DFT results

* wurtzite GaN in P6₃mc, Ni interstitial, charge +2, spin 1, about C3v symmetry, nucleus: Ni with 6 N at 2.08 to 2.33 Å and 6 Ga at 2.29 to 2.63 Å, part of the defect and with the most spin: r2SCAN on HSE06 geometries (remark: transition-metal guests' couplings missed their lab check; much of the isotropic part may be the PAW potential's error; the orbital term is left out, and may be large) isotropic component of the nickel-61 hyperfine tensor 54.5 MHz
* bixbyite In₂O₃, Ni substituting for In, charge 0, spin 1/2, on the In site with 6 O at a mean 2.18 Å, about Ci symmetry, nucleus: Ni with 6 O at 1.96 to 2.18 Å, part of the defect and with the most spin: PBEsol on HSE06 geometries (remark: transition-metal guests' couplings missed their lab check; much of the isotropic part may be the PAW potential's error; the orbital term is left out, and may be large) isotropic component of the nickel-61 hyperfine tensor 23.1 MHz
* monoclinic HfO2 in P21/c, interstitial Ni, charge -1, spin 1/2, about C1 symmetry, nucleus: Ni with 3 O at 1.94 to 2.14 Å and 5 Hf at 2.56 to 2.71 Å, part of the defect and with the most spin: PBEsol on HSE06 geometries (remark: transition-metal guests' couplings missed their lab check; this charge is never the stable one; much of the isotropic part may be the PAW potential's error; the orbital term is left out, and may be large) isotropic component of the nickel-61 hyperfine tensor -242 MHz
* 4H-SiC in P6₃mc, Ni substituting for Si, 4H polytype, charge +1, spin 1/2, on the hexagonal site of Si, about Cs symmetry, nucleus: Ni with 4 C at 1.92 to 1.94 Å, part of the defect and with the most spin: HSE06 hybrid DFT (remark: transition-metal guests' couplings missed their lab check; much of the isotropic part may be the PAW potential's error; the orbital term is left out, and may be large) isotropic component of the nickel-61 hyperfine tensor 34.3 MHz
* diamond cubic Si in Fd3̄m, substitutional Ni atom, charge +1, spin 1/2, about C3v symmetry, nucleus: Ni with 4 Si at 2.28 to 2.29 Å, part of the defect and with the most spin: r2SCAN on HSE06 geometries (remark: transition-metal guests' couplings missed their lab check; sensitive to the k-mesh; much of the isotropic part may be the PAW potential's error; rough, as it's sensitive to the k-mesh; the orbital term is left out, and may be large) isotropic component of the nickel-61 hyperfine tensor 7.59 MHz
* β-Ga₂O₃ in C2/m, Ni substituting for Ga, charge 0, spin 1/2, on the Ga site with 6 O at a mean 2.00 Å, about C1 symmetry, nucleus: Ni with 6 O at 1.89 to 2.12 Å, part of the defect and with the most spin: HSE06 hybrid DFT (remark: transition-metal guests' couplings missed their lab check; much of the isotropic part may be the PAW potential's error; the orbital term is left out, and may be large) isotropic component of the nickel-61 hyperfine tensor 57.2 MHz
* B4 ZnO, Ni substituting for Zn, charge +1, spin 3/2, about C3v symmetry, nucleus: Ni with 4 O at 1.86 to 1.87 Å, part of the defect and with the most spin: HSE06 hybrid DFT (remark: transition-metal guests' couplings missed their lab check; much of the isotropic part may be the PAW potential's error; the orbital term is left out, and may be large) isotropic component of the nickel-61 hyperfine tensor 74.5 MHz